Calculated properties

Crystal  Case  Theory  Remark  Result
4H-SiC  gallium-on-silicon substitution complexed with a carbon vacancy defect, 4H polytype, charge +1, on the C site with 4 Si at 1.89 Å and the Si site with 4 C at 1.89 to 1.90 Å, atom: C with 3 Si at 1.85 to 1.88 Å and 1 Ga at 1.97 Å, 2.0 Å from the defect  r2SCAN  the vacancy's electrons may be shared out unevenly  net Bader charge on C in the ground state -2.50 e; defect-induced change in the Bader charge on carbon 0.27 e
Si₀.₅Ge₀.₅(100)-p(2×2) (clean, asymmetric-dimer model)  C atom (bonded to 3 H and N; one of 4 alike) of intact adsorbed SiMe2(NMe2)2, coverage 0.82 per nm²  r2SCAN on r2SCAN+rVV10 geometries  one random arrangement of the alloy; at best metastable, as a reacted form is lower  C Bader charge (ground state) 0.39 e; net Bader charge of the core-ionized carbon atom, core-hole charge included -0.74 e; adsorbate Bader electron gain in the core-hole state (overstates charge transfer) 0.14; initial-state ΔBE(C 1s) range across like atoms (max − min) 0.14 eV
monoclinic HfO₂(1̄11) hydroxylated to 2.3 bridged and 2.3 terminal OH groups/nm²  C atom (in C12H30N4W; bonded to 3 H and C; 4.7 Å above the adsorbate-free surface's top heavy atom; one of 3 alike) of reacted W(NtBu)2(NMe2)2 (turned into C12H31N4OW (with OH from the slab, on Hf and O)), coverage 0.57 per nm²  r2SCAN on r2SCAN+rVV10 geometries  other products may be lower  C Bader charge (ground state) 0.00 e; net Bader charge of the core-ionized carbon atom, core-hole charge included -1.09 e; adsorbate Bader electron gain in the core-hole state (overstates charge transfer) 0.16; initial-state ΔBE(C 1s) range across like atoms (max − min) 0.11 eV
bare Co(0001)  C atom (bonded to H, 2 C and Pt, and to Co of the surface; one of 2 alike) of intact adsorbed Pt(MeCp)Me3, coverage 1.19 per nm²  r2SCAN on r2SCAN+rVV10 geometries  at best metastable, as a reacted form is lower  C Bader charge (ground state) -0.23 e; net Bader charge of the core-ionized carbon atom, core-hole charge included -1.24 e; adsorbate Bader electron gain in the core-hole state (overstates charge transfer) 0.70; initial-state ΔBE(C 1s) range across like atoms (max − min) 0.10 eV